Simulation summary

amorphous Al₂O₃/monolayer WSe₂ stack, O atom (bonded to 4 Al at 1.78 to 2.05 Å; 3.1 Å into the amorphous Al2O3 from the interface) in a stack by r²SCAN ΔSCF on HSE06+D3(BJ) geometries (remark: atoms' shifts narrowly missed their lab check; one small model of the interface) => O 1s binding energy shift relative to the average inside the amorphous Al₂O₃ -0.53 eV
a-InGaZnO₄, O atom (neighbours Ga at 1.89 Å (which has 4 O), Ga at 2.04 Å (5 O), Zn at 2.08 Å (4 O), Zn at 2.16 Å (4 O); 3.71 Å from the defect) at an O vacancy (charge +2; the missing O was bonded to 1 Ga and 2 Zn; nearest metals Zn at 2.3 Å, Zn at 3.0 Å, Ga at 3.4 Å, Zn at 3.5 Å and Ga at 3.6 Å) by HSE06 ΔSCF on r²SCAN geometries (remark: not checked against measurements; a learned potential made the glass; includes a lasting rearrangement of the glass; without the cell's charged background, about 0.2 eV higher per unit of positive charge) => O 1s core-level binding energy shift relative to the O average in the defect-free film 0.72 eV
HfO₂/SiO₂/(001) Si heterostructure, O atom (bonded to 2 Si at 1.62 Å with an angle of 147°; 3.4 Å from the defect's centre; 2.5 Å into the amorphous SiO2 from the Si/SiO2 interface at the channel's upper face) at a Si dangling bond (backed by two Si and one O) with added CH3 (charge 0; 0.2 Å into the amorphous SiO2 from the Si/SiO2 interface at the channel's upper face) in a stack by PBEsol ΔSCF on HSE06 geometries (remark: atoms' shifts narrowly missed their lab check; one small model of the interface) => O 1s XPS peak shift on the binding-energy scale, measured from the mean position inside the defect-free amorphous SiO₂ covering the top of the channel 0.02 eV, initial-state part of the O 1s shift (relative to the mean line inside the amorphous SiO2 on the channel's upper face without the defect) 0.04 eV, final-state (screening) part of the O 1s shift (relative to the mean line inside the amorphous SiO2 on the channel's upper face without the defect) -0.02 eV
SiO₂ on strained Si₀.₇₅Ge₀.₂₅(001) lattice-matched in plane to Si, O atom (bonded to 2 Si at 1.61 to 1.63 Å with an angle of 166°; 1.6 Å from the defect's centre; 0.4 Å into the amorphous SiO2 from the interface) at a Si dangling bond (backed by two Si and one O) (charge 0; spin moment 1 μB; 0.8 Å into the Si0.75Ge0.25 from the interface) in a stack by PBEsol ΔSCF on HSE06 geometries (remark: atoms' shifts narrowly missed their lab check; one small model of the interface; the alloy is an ordered stand-in; the mean of any spin-split line) => O 1s core-level shift relative to the same atom in the defect-free structure -0.03 eV
amorphous In-Ga-Zn-O (In:Ga:Zn = 1:2:1), O atom (of a hydroxyl; neighbours In at 2.17 Å (which has 6 O), In at 2.21 Å (6 O), In at 2.63 Å (5 O); H at 0.972 Å; 0.97 Å from the defect) at an O vacancy holding two H (charge +2; as one H on metal and a hydroxyl; the missing O was bonded to 2 In, 1 Ga and 1 Zn; nearest metals Zn at 2.0 Å, Ga at 2.1 Å, In at 2.5 Å, In at 2.9 Å and Ga at 3.2 Å) by HSE06 ΔSCF on r²SCAN geometries (remark: a learned potential made the glass; without the cell's charged background, about 0.2 eV higher per unit of positive charge) => O 1s core-level binding energy shift relative to the O average in the defect-free film 1.42 eV
pristine Mo(110), O atom (bonded to 2 H, and to Mo of the surface) of intact adsorbed H2O, adsorbate coverage of 0.89 per nm² by r²SCAN ΔSCF on r²SCAN+rVV10 geometries (remark: not checked against measurements; at best metastable, as a reacted form is lower) => ΔBE(O 1s) vs. O bonded to 2 H in gas-phase H₂O, after adding the work function Φ of the adsorbate-free surface -1.62 eV, initial-state component of the O 1s XPS chemical shift with respect to O coordinated by 2 H in gaseous H₂O, after addition of the adsorbate-free substrate's work function 2.49 eV, relaxation contribution to the O 1s chemical shift relative to O bonded to 2 H in the free H₂O molecule, after addition of the adsorbate-free substrate's work function -4.11 eV
pristine Pt(111), O atom (in C5MoO5; bonded to C; O-C 1.16 Å; one of 3 alike) of the adsorbed product of the step Mo(CO)6 → Mo(CO)5* + CO*, adsorbate coverage of 0.94 per nm² by PBEsol ΔSCF on r²SCAN+rVV10 geometries (remark: not checked against measurements; the program warned about the relaxation's electronic state; the product may have lower forms) => core-level shift (CLS) of O 1s, after addition of the surface's pre-adsorption work function, with respect to O bound to C in the free hexacarbonylmolybdenum(0) molecule -2.91 eV
Mo(110)/a-SiO₂/Mo(110) stack with 1.8 extra O atoms per nm², O atom (bonded to 2 Si at 1.62 to 1.72 Å and 1 Mo at 2.42 Å; 2.3 Å into the amorphous SiO2 from the electrode's outer plane) in a stack by PBEsol ΔSCF on r²SCAN geometries (remark: atoms' shifts narrowly missed their lab check; one small model of the interface; the stack has a lower, rebuilt form; the shift's zero is unsure by a few tenths of an eV) => oxygen 1s binding energy minus its average over the amorphous SiO₂ region 3 to 5.5 Å away from the metal -0.03 eV, O 1s core-level shift in the initial-state approximation with respect to the mean line in the amorphous SiO₂ between 3 and 5.5 Å from the metal 0.83 eV, electronic relaxation contribution to the O 1s BE shift vs. the average over oxygen atoms 3 to 5.5 Å from the metal in amorphous SiO₂ -0.86 eV
m-phase HfO₂(010) film between TiN(001) contacts, O atom (bonded to 3 Hf at 2.08 to 2.12 Å; 3.1 Å from the defect's centre; 4.3 Å into the monoclinic HfO2(010) from the electrode's outer plane) at N on O's site (4.3 Å into the monoclinic HfO2(010) from the electrode's outer plane) in a stack by LAK ΔSCF on r²SCAN geometries (remark: atoms' shifts narrowly missed their lab check; one small model of the interface; the stack has a lower, rebuilt form; includes a wider rearrangement of the stack; the shift's zero is unsure by a few tenths of an eV) => oxygen 1s core-electron binding energy relative to its average between 3 and 5.5 Å from the metal in defect-free monoclinic HfO₂(010) 0.44 eV
Ga-Zn-O in the amorphous phase (Ga:Zn at. ratio 5:1), O atom (neighbours Ga at 1.81 Å (which has 4 O), Ga at 1.86 Å (5 O), Ga at 2.29 Å (4 O); 2.44 Å from the defect) at interstitial H (charge -1; as H on metal; nearest metals Zn at 1.7 Å, Ga at 1.7 Å, Zn at 3.1 Å, Ga at 3.2 Å and Zn at 3.2 Å) by LAK ΔSCF on r²SCAN geometries (remark: not checked against measurements; a learned potential made the glass; usually not the lowest form at this charge; includes a lasting rearrangement of the glass; without the cell's charged background, about 0.2 eV higher per unit of positive charge) => O 1s core-level binding energy shift relative to the O average in the defect-free film -0.55 eV
amorphous In-Ga-Zn-O (In:Ga:Zn = 2:1:1), O atom (neighbours Ga at 1.80 Å (which has 4 O), Zn at 1.91 Å (4 O), In at 2.19 Å (5 O); 2.47 Å from the defect) at interstitial H (charge -1; as H on metal; nearest metals In at 1.8 Å, Zn at 2.0 Å, In at 2.8 Å, In at 2.9 Å and Ga at 2.9 Å) by LAK ΔSCF on r²SCAN geometries (remark: not checked against measurements; a learned potential made the glass; usually not the lowest form at this charge; without the cell's charged background, about 0.2 eV higher per unit of positive charge) => O 1s core-level binding energy shift relative to the O average in the defect-free film -0.42 eV
amorphous ZrO2 on amorphous SiO2, O atom (bonded to 3 Zr at 2.05 to 2.14 Å; 1.4 Å into the amorphous ZrO2 from the interface) in a stack by r²SCAN ΔSCF on HSE06 geometries (remark: atoms' shifts narrowly missed their lab check; one small model of the interface) => O 1s binding energy shift relative to the average inside the amorphous ZrO₂ 0.20 eV